* hydroxylated α-cristobalite SiO2(101) (4.9 OH/nm², single silanols), etch step (*O)3SiF + HCl(g) + H2O(g) → (*O)2SiClF + *OH + H2O(g) (HCl breaking the Si-O back bond, with H2O as the proton's relay), periodic slab with a lateral area of 1.63 nm²: rev-vdW-DF2//r2SCAN+rVV10 (remark: r2SCAN+rVV10 missed its lab check on barriers; a higher saddle may lie on the way; a proton is already shared or passed in the adsorbed state) Ea (from the adsorbed state) 1.84 eV
* Ru(acac)3 adsorbed on Al-terminated RuAl(100) precovered with 2.5 CH3 per nm², 1.61 nm² cell, acac: acetylacetonate: optB88-vdW//rev-vdW-DF2 (remark: the same calculation in rev-vdW-DF2 missed its lab check on clean surfaces) ΔE_ads (negative for stable adsorption) -4.11 eV, shift in adsorption energy vs. the clean surface (positive if weaker) -0.25 eV
* monoclinic hafnium oxide, complex formed by a Si substitutional on Hf and a W substitutional on Hf, charge -2, spin 1, about C1 symmetry, nucleus: O with 1 Si at 1.67 Å and 2 Hf at 2.11 to 2.19 Å, 4.43 Å from the atom with the most spin: r2SCAN on HSE06 geometries (remark: may be spin-contaminated) ¹⁷O quadrupole coupling constant -3.14 MHz, Voronoi spin population of the atom -0.050 electrons
* aqueous conversion of [Y(HSO4)(H2O)8]²⁺ (tricapped trigonal prismatic, singlet, ligand bound by 1 sulfuryl O, protonated at sulfuryl O) to [Y(HSO4)(H2O)7]²⁺ (dodecahedral, singlet, ligand bound by 1 sulfuryl O, protonated at sulfuryl O), balanced by liquid water; ligand, in any protonation state: sulfate: ωB97M-V/SMD//B3LYP-D4 with 12 explicit outer waters and a learned potential's vibrations (remark: not checked against measurements; unsure by about 10 kJ/mol) standard ΔG at 25 °C 0.0 kJ mol⁻¹
* Mo 5-atom cluster supported on TiN(111) with a complete NH layer occupying the next layer of N sites: r2SCAN+rVV10 (remark: an idealized termination; this method missed its lab check; reactions weren't searched for, so a lower one may exist) energy of the surface-bond-breaking configuration relative to the lowest-energy intact configuration -4.81 eV
* clean (100) surface of germanium with p(2×2) ordering of buckled dimers, C atom (in C4H10Al; bonded to 2 H, C and Al; one of 2 alike) of reacted AlEt3 (split into C4H10Al (on Ge) and C2H5 (on Ge)), 0.78 nm⁻² coverage: HSE06 ΔSCF on r2SCAN+rVV10 geometries (remark: its lab check passed, but had no case like this; other products may be lower) BE(C 1s) relative to E_vac of the surface prior to adsorption (single-line experimental calibration) 288.41 eV
* free-standing α-Ga2O3(10-10) slab (corundum, R-3c) with 10 cation layers, indexed with a = 5.0 Å, b = 5.0 Å, c = 13.4 Å, no adsorbates: r2SCAN+rVV10 (remark: not checked against measurements) average bond length of 2-fold coordinated surface O 1.82 angstrom, average Bader charge of 2-fold coordinated surface O -1.23 e, average bond length of 3-fold coordinated surface O 1.96 angstrom, average Bader charge of 3-fold coordinated surface O -1.23 e, average bond length of 4-fold coordinated surface O 1.96 angstrom, average Bader charge of 4-fold coordinated surface O -1.33 e
* CuAl2 in I4/mcm, C16 structure, in shear on (110) along [1-11], other stresses relaxed: r²SCAN true shear stress τ at γ = 18.4% 6.80 GPa, true shear stress τ at γ = 19.2% 6.72 GPa, true shear stress τ at γ = 21% 6.65 GPa, true shear stress τ at γ = 22.8% 6.73 GPa, true shear stress τ at γ = 24.5% 6.81 GPa